First-principles data

ordered ZnS$_{0.5}$Te$_{0.5}$ (P3m1), (11$\bar{2}$0) plane strained biaxially by +1.2% by HISS -> computed smallest direct gap 1.416 eV, energy relative to the unstrained cell 2.556 meV/atom, mean in-plane stress, positive in tension 1.417 GPa